Computed values

DFT-r2SCAN gives V_P^{0} (next to 3 Ru and 6 Y) in RuYP [P-62m, #189] (supercell of 27 atoms) a mean radial shift ⟨Δr⟩ of the defect's first neighbours (negative if inward) of 0.008 Å and a maximum host-atom displacement Δr_max of 0.181 Å. DFT-r2SCAN predicts that Sb_Ti in A15 IrTi3 (substituted fraction x = 1/24) has a density of states within about 0.4 eV of the Fermi energy of 1.168 states/eV per atom. DFT-PBEsol gives the (11-20) surface of Y2ScN3 [P-3m1] (10.0 Å film) an EA of 2.5 eV. DFT (LDA) gives B4Te3SeS4 [P1] an atomic volume of 23 Å^3/atom. DFT-HSE06 predicts that the SiGe (001) surface [Pnnm, #58] (7.9 Å slab, dangling bonds saturated with H) has a calculated electronic band gap of 1.9 eV. In experiments on Si0.5Ge0.5 (alloy, amorphous), the optical gap is 1.45 eV (film, hydrogenated a-Si,Ge:H, about 50 at.% Ge, glow discharge, Tauc plot). DFT-r2SCAN predicts that Ta_Sc in Sc4C3 [I-43d, #220] (substituted fraction x = 1/16) has a lattice parameter along the a axis of 7.191 Å, a mean dopant–neighbour distance over the 3 closest atoms of 2.141 Å and a relative change in mean atomic volume of -1.151 %. SG4 predicts that Ca5MgTe5S [Cm] has a hole effective mass (harmonic mean over directions) of 0.378 m_e. r²SCAN+rVV10 predicts that VAgGa [P4/nmm] has a density of states within about 0.4 eV of the Fermi energy of 0.449 states/eV per atom. DFT-PBEsol predicts that Ag_i^{0} in In4CuAg [Fmmm, #69] (supercell of 24 atoms) (remark: doubtful) has a density of states within about 0.4 eV of the Fermi energy of 0.296 states/eV per atom. SevenNet-0 (machine-learned potential) gives S substituting for O in Cs2OsO2F4 [I4/mmm] (1 in 8) a substitutional energy of 2.3 eV. DFT-PBEsol predicts that TlHF2 [I4/mcm, #140] has an elastic modulus C13 of 25.03 GPa, an elastic modulus C33 of 43.58 GPa, an elastic modulus C44 of 5.58 GPa, a Poisson's ratio from the Hill-averaged bulk and shear moduli of 0.382, a v_L (polycrystal) of 2.524 km s⁻¹ and a transverse wave speed c_T in a polycrystalline solid of 1.103 km s⁻¹. GAM predicts that Br_Se (next to 2 Ti and 1 Zr) in a sheet of Ti2ZrHfSe8 (substituted fraction x = 1/32) has an electron work function of 5.1 eV. DFT-PBEsol predicts that PdRh3 [I4/mmm, #139] has a density of states within about 0.4 eV of the Fermi energy of 1.474 states/eV per atom. HLE17 predicts that the IrNaRb2Br6 (10-10) surface [P-3m1, #164] (6.4 Å thin film) has a VBM depth below vacuum of 6.5 eV. PET-OMat-S (machine-learned potential) gives the (10-10) surface of YAuSi [P-62m] (12.0 Å film) a surface energy of 1.3 J m-2. DFT-PBEsol predicts that Te_As in Cu2K4AsSb [Amm2, #38] (substituted fraction x = 1/4) has a calculated widest DOS gap near the Fermi level E_F of 0.781 eV and a calculated gap between the highest occupied and lowest unoccupied levels of 0.000 eV.